Computed values

Formula & Space group & System & Functional & Remark & Result & experiment \\
\hline
magnesium tungsten oxide (Mg$_{3}$WO$_{6}$) & P2$_{1}$/c & (011) surface & r2SCAN meta-GGA & - & surface formation energy 1.26 J m⁻² & - \\
lanthanum nickel nitride (La$_{2}$NiN$_{3}$) & Immm & - & r2SCAN meta-GGA & - & E$_{f}$ -1.02 eV per atom & - \\
BiIn4Te3 & I4/mmm & - & Ziman's formula (on r2SCAN's electron-phonon coupling, with PBEsol's spin-orbit correction) & - & (1/ρ)(dρ/dT) of the phonon-limited resistivity at room temperature in r2SCAN with any SOC correction 0.341 % per K & - \\
ordered Cd$_{0.75}$Zn$_{0.25}$O & Pmn2$_{1}$ & - & r2SCAN meta-GGA & - & κ$_{L}$ along the highest-κ direction at room temperature (r2SCAN, BTE) 8.08 W/(m·K); fraction of bulk lattice thermal conductivity retained at a grain size of 50 nm at room temperature (r2SCAN) 59.1 % & - \\
pyrochlore Bi2Sn2O7 & Fd-3m & - & r2SCANh & - & calculated minimum direct band gap 4.19 eV; density 8.58 g cm⁻³; decomposition energy ΔE$_{d}$ (compound minus competing phases) 27 meV/atom & - \\
Y3In2Ga3O12 & Ia-3d & - & TASK & - & calculated difference between the minimum direct gap and the fundamental gap with the TASK functional 0.00 eV & - \\
monoclinic Dy$_{2}$O$_{3}$ & C2/m & - & r2SCAN0 & 4f levels left out & calculated minimum direct band gap 6.87 eV & Dy2O3 (Ia-3): band gap 4.9 eV \\
calcium yttrium iridium germanide (Ca$_{2}$YIr$_{4}$Ge$_{4}$) & I-42m & (103) surface & r2SCAN meta-GGA & perhaps lowered by a distortion & surface formation energy 1.40 J m⁻² & - \\
Ca3Ti2O7 & Cmc21 & - & r2SCAN meta-GGA & - & density 3.81 g cm⁻³; decomposition energy ΔE$_{d}$ (compound minus competing phases) 11 meV/atom; cohesive energy of the solid 6.36 eV per atom & density 3.75 g/cm³ (annealed at 1200 C) \\
calcium tin nitride (Ca$_{7}$SnN$_{6}$) & Ibam & - & HSE06 with spin-orbit coupling where it matters, averaged at 300 K, over all directions & - & HSE06 mean hole effective mass m$_{h}$* 3.15 m0 & - \\
strontium manganese hafnium oxide (Sr$_{2}$MnHfO$_{6}$) & I4/m & - & r2SCAN meta-GGA & - & bulk modulus 183 GPa & - \\
HfSi$_{2}$O$_{6}$ & P4$_{2}$/mnm & - & DD-r2SCANH with spin-orbit coupling & - & difference between the lowest direct and fundamental band gaps (E$_{dir}$ − E$_{g}$) in DD-r2SCANH 0.00 eV & - \\
NbNi$_{4}$ intermetallic & Imma & - & r2SCAN meta-GGA & - & E$_{f}$ -0.17 eV per atom & - \\
Bi$_{2}$Ir$_{2}$O$_{7}$ pyrochlore(110) slab & - & - & r2SCAN meta-GGA & - & work function φ 4.58 eV & - \\
yttrium indium nitride (Y$_{3}$InN$_{2}$) & P6$_{3}$/mmc & (10-10) surface & r2SCAN meta-GGA & - & work function φ 2.90 eV & - \\
MgCoZn intermetallic & Imma & (010) surface & r2SCAN meta-GGA & - & surface formation energy 1.63 J m⁻² & - \\
Ti8C4N3 & C2/m & (010) surface & r2SCAN meta-GGA & - & surface formation energy 1.77 J m⁻² & - \\
potassium vanadium oxide (K$_{3}$V$_{5}$O$_{14}$) & P31m & - & r2SCANh & without LO-TO splitting & ω$_{max}$(Γ) 1041 cm-1 & - \\
lithium cerium phosphide (Li$_{2}$CeP$_{2}$) & P-3m1 & - & HSE06 hybrid DFT & - & calculated minimum direct band gap 1.81 eV & - \\
Y$_{2}$Ge$_{2}$O$_{7}$ & P-1 & - & r2SCAN meta-GGA & - & bulk modulus 108 GPa & - \\
Ti3Al2 & R-3m & (01-15) surface & r2SCAN meta-GGA & - & surface formation energy 1.86 J m⁻² & - \\
Ag2MgSiTe4 & I-4 & temperature: 900, bands: hse06, carriers: holes, doping: 19 & AMSET without the carriers' screening of phonons (r2SCAN's bands fitted to HSE06's, with spin-orbit coupling) & - & hole mobility at 900 K (AMSET) 13 cm2/V·s; second-best-axis μ$_{p}$ at 900 K computed with AMSET 13 cm2/V·s; Fröhlich scattering fraction for holes in the impurity-free crystal at 900 K 90 %; intrinsic hole–polar-phonon scattering rate at 900 K 133.4 per ps; hole drift mobility μ computed using AMSET at a carrier density of 10¹⁹ cm⁻³ and 900 K 11 cm2/V·s; AMSET electrical conductivity at 900 K for a hole concentration of 10¹⁹ cm⁻³ 18 S/cm & - \\
barium monoferrite (BaFe$_{2}$S$_{4}$) & - & - & HSE06 with independent particles, at long wavelengths & - & HSE06 independent-particle birefringence in the long-wavelength limit 0.204; HSE06 independent-particle refractive index in the long-wavelength limit 2.51 & - \\
CuAu-ordered Ga$_{0.5}$Al$_{0.5}$N & - & - & DD-RSH-CAM with spin-orbit coupling & - & calculated band-gap energy 4.80 eV & - \\